DFT results

When the (001) face of alpha-PbO2-type tin dioxide (Pbcn) (5.3 Å thick film) is calculated with DFT-PBEsol, the surface energy is 1.42 J m-2.
When the (11-20) face of MnZnO2 (P-6m2) (3.6 Å thick film) is calculated with WC (remark: not the ground state), the D(E) averaged from about 0.2 eV below to about 0.2 eV above E_F is 0.152 states/eV per atom, the near-E_F spin polarization is 52.22 % and the largest atomic spin magnetic moment is 4.543 μB.
When a neutral vanadium vacancy (Vac_V) in wakefieldite (yttrium orthovanadate) (36-atom host supercell, chemical potentials taken from the elemental phases) is calculated with DFT-PBEsol, the E_f is 12.35 eV.
As measured, Ti2O3 (R-3c) has a work function of 3.9 eV (single crystal, (10-12) face, UHV cleaved). We ran DFT-PBE on the (0001) face of titanium(III) oxide (R-3c) (6.9 Å thick film) and found that its vacuum work function is 2.94 eV.
We ran vdW-DF-cx on PdNb2S6 (C2/m) and found that its heat of formation is -1.04 eV atom⁻¹.
When the (11-20) face of NiCuAl3 (P-3m1) (4.1 Å thick film) is calculated with DFT-PBEsol, the surface energy is 1.57 J m-2.
When Li substituting for Pb (site 3 of 3) in Pb3ZrTi2O9 (P4mm) (1 in 6) is calculated with PET-OMat-S (machine-learned potential), the substitution energy E_sub is -0.44 eV.
We ran DFT-PBE on the (110) face of NbRu2Al (P4/mmm) (4.4 Å thick film) and found that its surface energy is 2.20 J m-2.
We ran MACE-MPA-0 (machine-learned potential) on an I atom occupying a S lattice site (I_S) in mercury sulfide (P3_221) (1 out of 12) and found that its substitution energy E_sub is 0.01 eV.
We ran DFT (LDA) on a neutral Sc vacancy (V_Sc) in ordered Sc0.5Al0.5N (P-6m2) (supercell of 48 atoms) and found that its average outward movement of the atoms coordinating the defect site is 0.048 angstrom and its maximum displacement of a host atom from its unrelaxed position is 0.283 angstrom.
We ran MS2 on a (001)-oriented film of ordered Mg0.5Zn0.5O (roughly 11 angstroms thick) and found that its IP is 4.47 eV.
When a 2D sheet of 1T-platinum diselenide (P-3m1) (layer count 2) is calculated with DFT-PBE, the IP is 4.71 eV.